gas-phase dissociation HfCpH⁻ → HfH + Cp⁻; ωB97M-V//ωB97X-D3(BJ) (remark: not checked against measurements); D(0 K): 3.06 eV
PH₃ neutral loss (Fe(CO)₃(PH₃)⁻ → Fe(CO)₃⁻, gas phase); ωB97M-V//ωB97X-D3(BJ) (remark: not checked against measurements; the double hybrid and the other functionals disagree; a ground state's spin is unsure); D(0 K): 1.12 eV
breakup of the free negative ion NbF₃⁻ into NbF₂⁻ and F fragments; ωB97M-V//ωB97X-D3(BJ) (remark: not checked against measurements; a ground state's spin is unsure); D(0 K): 5.67 eV
the gas-phase dissociation Rh(hfac)⁺ → Rh + hfac⁺ (rearranged), hfac: hexafluoroacetylacetonato; ωB97M-V//ωB97X-D3(BJ) (remark: not checked against measurements; a ground state's spin is unsure; an atom's spin-orbit lowering may be too small); D(0 K): 5.69 eV
fragmentation of gaseous GeFCl₃⁺ to GeFCl₂⁺ and a neutral Cl atom; ωB97M-V//ωB97X-D3(BJ) (remark: not checked against measurements); D(0 K): 1.06 eV
the gas-phase dissociation InF⁺ → In + F⁺; ωB97M-V//ωB97X-D3(BJ) (remark: not checked against measurements); D(0 K): 12.78 eV
gas-phase release of a singly charged chlorine cation from RuF₃Cl⁺ to form RuF₃; ωB97M-V//ωB97X-D3(BJ) (remark: not checked against measurements; a ground state's spin is unsure); D(0 K): 4.37 eV
gas-phase release of a singly charged fluorine cation from BF(NH₂)₂⁺ to form B(NH₂)₂; ωB97M-V//ωB97X-D3(BJ) (remark: not checked against measurements); D(0 K): 15.05 eV
gas-phase release of a singly charged chlorine cation from NHCl⁺ to form NH; ωB97M-V//ωB97X-D3(BJ) (remark: not checked against measurements; a ground state's spin is unsure); D(0 K): 5.23 eV
the gas-phase dissociation InCl2(OSiH3)⁻ → InCl2⁻ + SiH3O; ωB97M-V//ωB97X-D3(BJ) (remark: not checked against measurements); D(0 K): 2.73 eV
the gas-phase dissociation SeH(SH)⁻ → SeH + SH⁻; ωB97M-V//ωB97X-D3(BJ) (remark: not checked against measurements); D(0 K): 0.94 eV
gas-phase dissociation IrCp(CO)(N2)⁺ → IrCp(CO) + N2⁺; ωB97M-V//ωB97X-D3(BJ) (remark: not checked against measurements; a ground state's spin is unsure); D(0 K): 10.29 eV
OH elimination from gaseous TiF₂(OH)₂⁺ yielding TiF₂(OH)⁺; ωB97M-V//ωB97X-D3(BJ) (remark: not checked against measurements); D(0 K): 1.69 eV
breakup of the free negative ion HNSi⁻ into SiN⁻ and H fragments, parent molecule: iminosilylene; ωB97M-V//ωB97X-D3(BJ) (remark: not checked against measurements; more diffuse functions might bind the anion more; the ion is at best metastable); D(0 K): 2.35 eV
the gas-phase dissociation MnI(CO)3⁺ → MnI(CO)2⁺ + CO; ωB97M-V//ωB97X-D3(BJ) (remark: not checked against measurements; far from the other functionals); D(0 K): 0.72 eV
gas-phase dissociation HfF4(py)⁻ → HfF3(py)⁻ (rearranged) + F, py: pyridine; ωB97M-V//ωB97X-D3(BJ) (remark: not checked against measurements); D(0 K): 6.06 eV
gas-phase release of a singly charged hydrogen cation from AcOH⁺ to form OAc, parent molecule: acetic acid; ωB97M-V//ωB97X-D3(BJ) (remark: not checked against measurements); D(0 K): 7.68 eV
gas-phase release of a singly charged fluorine cation from OsO₃F₂⁺ to form OsO₃F; ωB97M-V//ωB97X-D3(BJ) (remark: not checked against measurements; the double hybrid and the other functionals disagree); D(0 K): 8.08 eV
gas-phase fragmentation of the SnCl₂Br⁻ anion to Br⁻ and neutral SnCl₂; ωB97M-V//ωB97X-D3(BJ) (remark: not checked against measurements); D(0 K): 2.10 eV
the gas-phase dissociation MoCpBr2⁻ → MoBr2⁻ + Cp; ωB97M-V//ωB97X-D3(BJ) (remark: not checked against measurements); D(0 K): 3.16 eV
the gas-phase dissociation Ru(OAc)2⁻ → Ru(OAc)⁻ + OAc; ωB97M-V//ωB97X-D3(BJ) (remark: not checked against measurements); D(0 K): 4.85 eV
OH elimination from gaseous Zr(OH)₂⁺ yielding Zr(OH)⁺; ωB97M-V//ωB97X-D3(BJ) (remark: not checked against measurements); D(0 K): 5.48 eV
the gas-phase dissociation PH2(NHtBu)⁺ → PH(NHtBu)⁺ + H; ωB97M-V//ωB97X-D3(BJ) (remark: not checked against measurements); D(0 K): 1.84 eV
gas-phase dissociation Bi(vinyl)2⁺ → Bi(vinyl)⁺ + C2H3; ωB97M-V//ωB97X-D3(BJ) (remark: not checked against measurements); D(0 K): 2.65 eV
gas-phase dissociation Si(OH)(OtBu)3⁺ → Si(OH)(OtBu)2⁺ + OtBu; ωB97M-V//ωB97X-D3(BJ) (remark: not checked against measurements); D(0 K): 2.13 eV
gas-phase dissociation Zr(MeCp)(OMe)⁺ → Zr(MeCp)⁺ + OCH3; ωB97M-V//ωB97X-D3(BJ) (remark: not checked against measurements); D(0 K): 4.95 eV
gas-phase dissociation Mo(NtBu)H⁺ → Mo(NtBu)⁺ + H; ωB97M-V//ωB97X-D3(BJ) (remark: not checked against measurements); D(0 K): 2.49 eV
breakup of the free Hf(NCO)₄⁻ ion into separated Hf(NCO)₃ and NCO⁻ fragments; ωB97M-V//ωB97X-D3(BJ) (remark: not checked against measurements); D(0 K): 3.27 eV
gas-phase dissociation TiF4(NH3)⁺ (in loosely held pieces) → TiF3(NH3) + F⁺; ωB97M-V//ωB97X-D3(BJ) (remark: not checked against measurements); D(0 K): 12.38 eV
gas-phase dissociation SiMe3(NCO)⁺ → SiMe3 + NCO⁺; ωB97M-V//ωB97X-D3(BJ) (remark: not checked against measurements); D(0 K): 7.43 eV
gas-phase release of a singly charged bromine cation from CF₂Br⁺ to form CF₂; ωB97M-V//ωB97X-D3(BJ) (remark: not checked against measurements); D(0 K): 4.71 eV
gas-phase dissociation Sn(allyl)Me3⁺ → SnMe3 + allyl⁺; ωB97M-V//ωB97X-D3(BJ) (remark: not checked against measurements); D(0 K): 2.76 eV